Calculated properties

gas-phase reaction Hf(NMe2)3(OEt) → Hf(NMe2)3(OH) + C2H4 | r²SCAN-D4//PBE0-D3(BJ) (remark: not checked against measurements) | reaction enthalpy change, ΔH_rxn (298 K) 69.1 kJ mol⁻¹
gas-phase silylation SiHCl3 + SiHCl3 → Si2Cl6 + H2 | PBE0-D3(BJ)//ωB97X-D3(BJ) (remark: not checked against measurements) | enthalpy change from reactants to products at 298 K 5.2 kJ mol⁻¹
gas-phase oxidative addition Ru(C2H5)Cp(CO) + HI → RuH(C2H5)CpI(CO) | ωB97M-V//ωB97X-D3(BJ) (remark: this method missed its lab check on transition metals' reaction enthalpies; a species has a lower, rearranged form) | enthalpy change from reactants to products at 298 K -80.1 kJ mol⁻¹ | Gibbs free energy of reaction at 100 °C and 1 bar -23.6 kJ mol⁻¹ | Gibbs free energy of reaction at 200 °C and 1 bar -8.1 kJ mol⁻¹ | Gibbs free energy of reaction at 300 °C and 1 bar 7.3 kJ mol⁻¹ | Gibbs free energy of reaction at 400 °C and 1 bar 22.6 kJ mol⁻¹
gas-phase reaction In(OtBu)3 + HF → InF(OtBu)2 + tBuOH | ωB97M-V//PBE0-D3(BJ) (remark: not checked against measurements) | reaction enthalpy change, ΔH_rxn (298 K) -22.8 kJ mol⁻¹ | Gibbs energy change on reaction at 298 K and 1 bar -37 kJ mol⁻¹ | Gibbs energy change on reaction at 500 K and 1 bar -49 kJ mol⁻¹ | Gibbs energy change on reaction at 700 K and 1 bar -61 kJ mol⁻¹